At the PBE+D3(BJ) level, a 2D sheet of ordered MoSe1.75S0.25 in R3m, No. 160 (thickness 1 layer) shows a cleavage energy of 0.55 J/m².

At the DFT (LDA) level, a sheet of BN in P-6m2 (1 layer) shows a cleavage energy of 0.16 J/m².

At the PET-OMAD-S+D3(BJ) (machine-learned potential) level, a 2D sheet of ordered Zr0.5Ti0.5NCl in P2/m, No. 10 (2 monolayers) shows a cleavage energy of 0.46 J/m².

At the PBE+D3(BJ) level, a 2D sheet of BiSb3Te6 in Cm, No. 8 (2 monolayers) shows a cleavage energy of 0.47 J/m².

According to DFT (LDA), a 2D sheet of vanadium disulfide in P-3m1, No. 164 (4 monolayers) has a cleavage energy of 0.31 J/m².

According to PBE+D3(BJ), a sheet of Hf2TaS5Se in Cm (1 layer) has a cleavage energy of 0.45 J/m².

According to rVV10, a 2D sheet of 3R-niobium disulfide (2 monolayers) has a cleavage energy of 0.49 J/m².

According to PBE+D3(BJ), a 2D sheet of TiSnS2Se2 in P2/m, No. 10 (thickness 1 layer) has a cleavage energy of 0.40 J/m².

According to PET-OMAD-S+D3(BJ) (machine-learned potential), a 2D sheet of ordered Hf0.75Zr0.25Se2 in C2/m, No. 12 (thickness 1 layer) has a cleavage energy of 0.72 J/m².

According to rVV10, a 2D sheet of GST124 in R3m, No. 160 (2 monolayers) has a cleavage energy of 0.50 J/m².

At the PET-MAD-S 1.6+D3(BJ) (machine-learned potential) level, a 2D sheet of HfSSe in P3m1, No. 156 (2 monolayers) shows a cleavage energy of 0.35 J/m².

According to PBEsol+D3(BJ), a 2D sheet of PbHgSeTe in P6_3mc, No. 186 (thickness 1 layer) has a cleavage energy of 0.59 J/m².